r²SCAN gives Tl3SO4F in P-43m a lowest optical phonon at the zone centre (negative if imaginary) of -60.87 cm⁻¹.
r²SCAN predicts that Cs2SnCl2I2 in I4/mmm (+0.8% biaxial strain in the (100) plane) has a lowest optical phonon at the zone centre (negative if imaginary) of -81.29 cm⁻¹.